Computed values

Y at a Σ17(530)[001] STGB of bcc Mo, 0.87 nm² per solute atom / GGA-PBEsol (remark: only its sign in r2SCAN was checked against measurements) / Rice-Wang change in work of separation per solute atom, solute left in its as-cleaved position (negative if embrittling) -1.21 eV